Simulation summary

crystal  symmetry  case  functional  remark  result
RbUO3  Pm-3m, No. 221  Cs on the Rb site, 1 in 7  PBEsol+SOC  doubtful: the moment doesn't fit the electron count, so bands are partly filled on this k-mesh  net spin moment of the cell 5.278 μB; largest spin moment on one atom 0.812 μB; largest orbital moment on one atom, in size 0.932 μB
Cs6Na3Ir3O2Cl16  P1, No. 1  close pair  GGA-PBEsol  -  net spin moment of the cell 2 μB; largest spin moment on one atom 0.673 μB; interaction energy of the pair (negative for attraction) -0.493 eV
GeSi2  P6_3/mmc, No. 194  neutral vacancy on the Ge sublattice, 36-atom cell  r²SCAN  doubtful: the moment doesn't fit the electron count, so bands are partly filled on this k-mesh  net spin moment of the cell 0.749 μB; largest spin moment on one atom 0.173 μB
Co7Al  Fm-3m, No. 225  neutral Al-on-Co antisite defect (next to 12 Co), 32-atom cell  LDA  doubtful  net spin moment of the cell 34.98 μB
Mn2Pd3  I4/mmm, No. 139  Pt on the Pd site (next to 5 Mn and 9 Pd), 16.7% Pt  r2SCAN+rVV10  not the ground state  net spin moment of the cell 18.54 μB; largest spin moment on one atom 4.212 μB
beta-KP2BiSe6  -  neutral Se-on-Bi antisite defect, 40-atom cell  r²SCAN  -  net spin moment of the cell 1 μB; largest spin moment on one atom 0.230 μB
Ga2S2Te  I4_1md, No. 109  Ca on the Ga site, 6.25% Ca  GGA-PBEsol  doubtful: the moment doesn't fit the electron count, so bands are partly filled on this k-mesh  net spin moment of the cell 0.750 μB; largest spin moment on one atom 0.180 μB
wurtzite ZnS  P63mc  Pd substituting for Zn, 1 in 18  GGA-PBEsol  -  net spin moment of the cell 2 μB; largest spin moment on one atom 0.760 μB